At the r²SCAN level, Ir-193 Moessbauer spectrometry of Mg₄IrPd₃ (No. 123) shows an Ir isomer shift relative to Ir metal of -0.38 mm/s.

At the r²SCAN level, CaLaRhGa (Amm2) shows an unscreened free-electron (Drude) plasma energy of 3.23 eV, a lowest of the three principal unscreened plasma energies of 2.59 eV, an energy of the lowest-lying plasmon of 12.29 eV, a negative of the ratio of the real to the imaginary part of the permittivity at 633 nm of 0.11, a percentage of solar radiation absorbed by an opaque slab of 41 % and a T_vis of a 10 nm film of 26 %.

According to r²SCAN, Pd₉SnBi₂ (No. 123) has an average volume of palladium atoms by Bader partitioning of 16.5 Å3, an average volume of tin atoms by Bader partitioning of 15.7 Å3 and an average volume of bismuth atoms by Bader partitioning of 18.9 Å3.

According to r²SCAN, V₄Rh₃Ir (No. 26) has an E_form of -0.49 eV per atom.